Pd₃Al₅ (R3̄m), (0001) surface plane by DFT-r2SCAN → surface energy 1.4 J/m2
Be₄GeN₄ (P4₂/nmc) by DFT-r2SCAN → energy of formation -1.0 eV/atom
Nb3Sb (Pm-3n) by DFT-r2SCAN → density 9.02 g/cm³, energy above competing phases -139 meV/atom, cohesive energy 5.80 eV/atom, states at Fermi level 0.32 per eV per atom; vs experimental value: density 8.83 g/cm³ (β-W)
MgAl₂GeP₄ (Pmn2₁) by DFT-HSE06 → theoretical least direct gap 2.49 eV
Y2RuIr (Fm-3m) by DFT-r2SCAN → net moment 0.0 μB/atom
Bi₁₅AuO₈F₃₂ (P1) by r2SCAN+rVV10 → density 8.74 g/cm³, cohesive energy 3.97 eV/atom
BaZr4Tc3Sb (I4/mmm) by DFT-r2SCAN → net moment 0.0 μB/atom
ZnGa₂GeP₄ (I4̄2m) by DFT-r2SCAN → theoretical least direct gap 1.76 eV
Pa₄Ge₃ (I4̄3d) by DFT-PBEsol → density 12.10 g/cm³, energy above competing phases 139 meV/atom, states at Fermi level 2.29 per eV per atom
NaFe(CO₃)(SeO₃) (R3), (011̄8) surface plane by r2SCAN+U+rVV10 (remark: perhaps lowered by a distortion) → surface energy 0.6 J/m2
CuGeB₆ (Cmce) by DD-RSH-CAM with spin-orbit coupling → theoretical excess of the least direct gap over the band gap by DD-RSH-CAM 0.23 eV
Bi₂NiO₄ (P4₂/mbc) by DFT-r2SCAN → largest atomic moment 1.63 μB, magnetisation 0.00 T, lead of parallel spins over the best other order -12 meV per magnetic atom